Calculated properties

B substituting for Ti in amorphous TiB2, averaged over sites by DFT (r2SCAN) (remark: not checked against measurements; a learned potential made the glass; some hops don't start from their lowest state; some hops end in hardly any well; sites were chosen for an easy hop of the host's atom) => vacancy exchange barrier with a neighboring Ti vacancy 0.79 eV
P substituting for Ti in amorphous TiB2, averaged over sites by PBEsol on r2SCAN geometries (remark: not checked against measurements; a learned potential made the glass; some hops end in hardly any well; sites were chosen for an easy hop of the host's atom) => vacancy exchange barrier with a neighboring Ti vacancy 0.48 eV